- diffusion of tin in bulk molybdenum: r2SCAN (remark: this method missed its lab check) migration barrier of the pair of substitutional Sn and a vacancy on Mo sites 1.75 eV